Computed values

r2SCAN run on amorphous In-Ga-O with In:Ga = 1:2, O atom (bonded to 2 In and 1 Ga; 3.36 Å from the defect) at an O vacancy (charge +2; the missing O was bonded to 2 Ga; nearest metals Ga at 2.2 Å, Ga at 2.7 Å, Ga at 2.9 Å, In at 3.4 Å and In at 3.5 Å) (remark: not checked against measurements; a learned potential made the glass; without the cell's charged background, about 0.2 eV higher per unit of positive charge; with the core hole its sign may differ) finished: initial-state contribution to the O 1s binding energy shift from the average over O atoms in the defect-free film = 0.12 eV, O 1s binding energy shift in the initial-state approximation, relative to the same atom without the defect = 0.09 eV